First-principles data

When Rh_W in WSi2(112) (tetragonal, Si-terminated, site depth 1.2 Å) is calculated with rev-vdW-DF2, the z(Rh) − z(top atoms of clean surface) is -1.40 Å, the Rh displacement from the ideal lattice site is 0.19 Å, the distance between Rh and the closest Si atom is 2.45 Å, the partial charge on Rh from Bader analysis is -0.88 e and the maximum displacement of the host atoms is 0.21 Å.